Simulation summary

crystal & system & method & remark & result \\
\hline
SiH2Cl2 adsorbed on Si-terminated MnP-type RhSi(011) (axes b < a < c) precovered with 4.4 CH2CHCH2 per nm² & cell cross-section 1.58 nm^2 & rev-vdW-DF2 & this method missed its lab check on clean surfaces & adsorption energy, with more negative values meaning stronger binding -0.37 eV \\
Al(CH3CH(CH2)CH3)2(dmap) adsorbed on Al/Cu-terminated θ-CuAl2(101) & dmap: 1-dimethylamino-2-propoxide & optB88-vdW//rev-vdW-DF2 & the same calculation in rev-vdW-DF2 missed its lab check & adsorption energy, with more negative values meaning stronger binding -1.91 eV; formation energy E_f with respect to solid aluminum and gaseous CH4, H2O, NH3 and H2 5.82 eV \\
RuCp2 adsorbed on amorphous Si3N4 with 4.3 F and 4.3 NH per nm² & coverage 0.86 per nm², intact & r²SCAN+rVV10 & not checked against measurements; one small patch, and a learned potential made the glass; the surface is metastable, as it has a lower form & E_ad (negative values indicate attraction to the surface) -0.65 eV \\
MoO2Cl2 on Cl-precovered Cu(100) c(2×2) (0.5 ML Cl, fourfold hollow sites) & molecular adsorption, coverage 0.99 nm⁻² & vdW-DF2 & not checked against measurements & E_ad (negative values indicate attraction to the surface) -0.38 eV \\
NH2 adsorption on clean P4_2/mnm GeO2(110) & molecular adsorption, coverage 0.93 nm⁻² & ωB97M-V//r²SCAN+rVV10 & not checked against measurements; depends on the slab's thickness & E_ad (negative values indicate attraction to the surface) -1.64 eV \\
AlH3(N(CH3)3) adsorbed on Al-terminated Al3Ti(110) precovered with 6.4 I per nm² & cell cross-section 1.4 nm^2 & RPBE//rev-vdW-DF2 & the same calculation in rev-vdW-DF2 missed its lab check on clean surfaces; an adsorbed state may be short-lived; the layer has a lower arrangement that the search missed & adsorption energy, with more negative values meaning stronger binding 0.26 eV \\
W(CO)6 adsorbed on Ge(100)-(2×1), with one OH and one H on each dimer, and every OH on the same side of the row & coverage 0.78 per nm², intact & rev-vdW-DF2//r²SCAN+rVV10 & not checked against measurements & E_ad (negative values indicate attraction to the surface) -0.46 eV \\
HfI4 adsorbed on Si(111), with one H on each top Si atom & coverage 0.87 per nm², intact & ωB97M-V//r²SCAN+rVV10 & not checked against measurements & E_ad (negative values indicate attraction to the surface) -0.55 eV \\
SiH3N(CH3)2 on Si-terminated C54 TiSi2(111) with preadsorbed CH3CH(CH3)O (4.4 nm⁻²) & cell cross-section 1.36 nm^2 & r²SCAN+rVV10//rev-vdW-DF2 & the same calculation in rev-vdW-DF2 missed its lab check on clean surfaces; the surface itself rearranges; the layer rearranges into a lower form than its reference; an adsorbed state may be short-lived; it may split as it lands; the search may have missed a lower arrangement of the layer & adsorption energy, with more negative values meaning stronger binding -0.33 eV \\
Mo(C6H6)2 adsorbed on Mo(321) precovered with 1.2 C6H6 per nm² & 1.67 nm² cell & rev-vdW-DF2 & this method missed its lab check on clean surfaces; an adsorbate's ring lies on the surface, and has nearly left its metal & adsorption energy, with more negative values meaning stronger binding -4.52 eV; ΔE_ads relative to the clean surface (positive = weaker adsorption) 0.78 eV \\
adsorbed AlCl3 on the mixed Al/Ni-terminated (110) surface of NiAl with an ethylcyclopentadienyl (EtCp) precoverage of 3.0 per nm² & cell cross-section 1.64 nm^2 & r²SCAN+rVV10//rev-vdW-DF2 & the same calculation in rev-vdW-DF2 missed its lab check on clean surfaces & adsorption energy, with more negative values meaning stronger binding -1.72 eV \\
O3 on (2×2)-reconstructed GaAs(100) with one H per surface As dimer & molecular adsorption, coverage 0.78 nm⁻² & RPBE-D3//r²SCAN+rVV10 & not checked against measurements; at best metastable, as a reacted form is lower in r2SCAN+rVV10; a bond of the surface opens & E_ad (negative values indicate attraction to the surface) -1.90 eV \\
W(CO)6 adsorbed on GaN(0001), with OH on three in four of the top Ga atoms and H2O on the rest & coverage 0.95 per nm², intact & r²SCAN+rVV10 & not checked against measurements; the slab has an unscreened polarization field; the surface is metastable, as it has a lower form & E_ad (negative values indicate attraction to the surface) -0.44 eV \\
RuH2(PF3)4 adsorbed on Al-terminated RuAl(100) precovered with 14.9 Al per nm² & 1.61 nm² cell & optB88-vdW//rev-vdW-DF2 & the same calculation in rev-vdW-DF2 missed its lab check on clean surfaces; the layer is metastable & adsorption energy, with more negative values meaning stronger binding -0.84 eV \\
TiI4 adsorbate on TiN(111) capped with a saturated NH layer in place of the next N layer & molecular adsorption, coverage 1.08 nm⁻² & vdW-DF2 & not checked against measurements; an idealized termination & E_ad (negative values indicate attraction to the surface) -1.12 eV \\
SiCl4 on iPr-amd-precovered Co/Si-terminated CoSi(100) (1.3 iPr-amd/nm²) & 1.56 nm² cell, iPr-amd: N,N'-diisopropylacetamidinate & RPBE//rev-vdW-DF2 & the same calculation in rev-vdW-DF2 missed its lab check on clean surfaces & adsorption energy, with more negative values meaning stronger binding 1.22 eV \\
SiMe3Cl adsorbed on α-cristobalite SiO2(101) with 4.9 NH2 per nm² & molecular adsorption, coverage 0.61 nm⁻² & r²SCAN+rVV10 & not checked against measurements; the surface is metastable, as it has a lower form & E_ad (negative values indicate attraction to the surface) -0.48 eV \\
Ru(C2H5)Cp(CO)2 adsorbed on Ru(0001) precovered with 7.5 CO per nm² & cell cross-section 1.59 nm^2 & rev-vdW-DF2 & this method missed its lab check on clean surfaces & adsorption energy, with more negative values meaning stronger binding -2.50 eV; ΔE_ads relative to the clean surface (positive = weaker adsorption) 0.31 eV \\
H2O2/fluorinated rutile-SnO2(110) (F_t 4.7 nm⁻², F_br 4.7 nm⁻²) & molecular adsorption, coverage 0.78 nm⁻² & HSE06-D3//r²SCAN+rVV10 & not checked against measurements; the gap nearly closes, so it's sensitive to the cell and method; depends on the slab's thickness & E_ad (negative values indicate attraction to the surface) -0.44 eV \\
ZrCl4 on chlorine-treated α-Al2O3(0001) with 5.1/nm² terminal Cl and 5.1/nm² bridging OH & molecular adsorption, coverage 0.73 nm⁻² & RPBE-D3//r²SCAN+rVV10 & not checked against measurements & E_ad (negative values indicate attraction to the surface) -0.12 eV \\
aniline adsorbed on hydroxylated monoclinic ZrO2(-111), with 2.3 terminal OH, 2.3 bridging OH and 2.3 H2O per nm² & coverage 0.75 per nm², intact & HSE06-D3//r²SCAN+rVV10 & not checked against measurements & E_ad (negative values indicate attraction to the surface) -1.41 eV \\
Rh(EtCp)(CO)2 adsorbed on Rh(111) precovered with 5.7 NH per nm² & cell cross-section 1.57 nm^2 & rev-vdW-DF2 & this method missed its lab check on clean surfaces & adsorption energy, with more negative values meaning stronger binding -2.46 eV \\
Ir(MeCp)(cod) adsorbed on Ir(111) precovered with 5.6 CO per nm² & 1.61 nm² cell, cod: 1,5-cyclooctadiene & r²SCAN+rVV10//rev-vdW-DF2 & the same calculation in rev-vdW-DF2 missed its lab check on clean surfaces & adsorption energy, with more negative values meaning stronger binding -1.44 eV; ΔE_ads relative to the clean surface (positive = weaker adsorption) 0.21 eV \\
hexafluorobutadiene adsorbed on bare wurtzite ZnO(10-10) & molecular adsorption, coverage 0.75 nm⁻² & r²SCAN+rVV10 & not checked against measurements; a bond of the surface opens & E_ad (negative values indicate attraction to the surface) -2.29 eV \\